According to rev-vdW-DF2, PbHgS<sub>2</sub> in Amm2, #38 (at 4 GPa) has a volume of 22.0 Å3/atom.
At the MACE-MPA-0 (machine-learned potential) level, Sc<sub>8</sub>ZrN<sub>6</sub> in R-3, #148 (at 4.5 GPa) shows a volume of 13.8 Å3/atom.
At the LDA level, TiGe in Cmmm, #65 shows a density of states N(E) averaged over approximately E<sub>F</sub> ± 0.2 eV of 0.589 states/eV per atom and an average band velocity magnitude at E<sub>F</sub> of 3.457 10⁵ m/s.
At the TPSS level, nitronium nitrate (nitrogen(V) oxide) (remark: doubtful) shows a hole effective mass m<sub>h</sub>* harmonically averaged over directions of 3.690 mₑ.